Computed values

r²SCAN run on NiLa3 (space group P21/m, no. 11) finished: bulk resistivity times mean free path along the axis where the product is largest = 25.6 ×10⁻¹⁶ Ω m², degree of transport spin polarisation = 12 %
r2SCAN+rVV10 run on C18H48Ge4Si (space group R3) finished: valence-band separation E_v1 − E_v2 = 0.00 eV
r²SCAN run on Ni2ScY (space group P4/mmm, no. 123) finished: hyperbolic spectral bandwidth Δ(ħω) = 0.00 eV, mean ε2 over 800–2500 nm (interband only, no Drude term) = 15
r²SCAN run on Hg2Zn2O2(SO4)2·H2O (space group Pbcm, no. 57) finished: mean atoms-in-molecules (AIM) basin volume for Hg = 21.1 Å^3, mean atoms-in-molecules (AIM) basin volume for Zn = 8.8 Å^3, mean atoms-in-molecules (AIM) basin volume for H = 1.5 Å^3, mean atoms-in-molecules (AIM) basin volume for S = 3.5 Å^3, mean atoms-in-molecules (AIM) basin volume for O = 14.0 Å^3
r²SCAN run on ThCaLi2S4 (space group P2/m, no. 10) finished: valence-band separation E_v1 − E_v2 = 0.19 eV
r²SCAN run on Zr3ZnAl3 (space group C2/m) finished: bulk modulus B_0 = 112 GPa
r2SCAN+rVV10 run on Sn2SrTe3 (space group Immm, no. 71) finished: valence-band separation E_v1 − E_v2 = 1.19 eV
r²SCAN run on Y2ScCu3 (space group P4/mmm) finished: spectral reflectance R(λ) at 450 nm = 33 %, spectral reflectance R(λ) at 550 nm = 40 %, spectral reflectance R(λ) at 633 nm = 48 %, spectral reflectance R(λ) at 650 nm = 52 %
r2SCAN+rVV10 run on (CH3NH3)2AgRuCl6 (space group P-1, no. 2) finished: N–H nearest-neighbor distance = 1.03 Å, C–H nearest-neighbor distance = 1.09 Å, Ru–Cl nearest-neighbor distance = 2.37 Å, Ag–Cl nearest-neighbor distance = 2.70 Å
r²SCAN run on Cu2Au4Zn3 (space group C2/m) finished: unscreened free-carrier plasma energy ħω_p = 7.81 eV, minimum principal-axis bare plasma energy ħω_p,min = 7.13 eV, −ε_1/ε_2 at 633 nm = 2.2, solar absorptance of an opaque sample = 21 %, fraction of daylight transmitted by a 10-nm-thick film = 40 %, hyperbolic spectral bandwidth Δ(ħω) = 0.00 eV
r²SCAN run on Zn2Cu2PtNi2 (space group C2/m, no. 12) finished: avg. Bader charge (Ni) = 0.03 e, avg. Bader charge (Pt) = -0.80 e, avg. Bader charge (Cu) = 0.00 e, avg. Bader charge (Zn) = 0.37 e
r2SCAN+rVV10 run on C15H14BrN3O2S (space group P-1, no. 2) finished: energy above hull (E_hull) = 284 meV atom⁻¹, cohesive energy of the solid = 4.89 eV per atom, mass density = 1.69 g/cc
r²SCAN run on Pt3Co (space group P4/mmm, no. 123) finished: imaginary part of the interband dielectric function at 3 eV = 13, imaginary part of the interband dielectric function at 5 eV = 5.6
r2SCAN shifted to the HSE06 gap run on CaLuAl3O7 (space group P21) finished: threshold energy for direct absorption of 1 per micrometer = 6.05 eV, calculated absorption onset relative to the band gap = 0.25 eV, threshold energy for direct absorption of 10 per micrometer = 6.98 eV, absorption coefficient at 589 nm from direct transitions = 0.00 per μm, ideal solar cell efficiency for a 0.5 μm thick absorber with direct absorption only = 0.0 %
r2SCAN+rVV10 run on Cs3AcU2Te6 (space group C2/m) finished: U–Te nearest-neighbor distance = 3.21 Å, Ac–Te nearest-neighbor distance = 3.32 Å, Cs–Te nearest-neighbor distance = 3.76 Å
r²SCAN run on Sn3CuPt4Ba2 (space group P-4m2, no. 115) finished: CIELAB lightness = 78, color coordinate a* = 1, CIELAB b* (+ yellow, − blue) = 10, chroma (C*_ab) = 10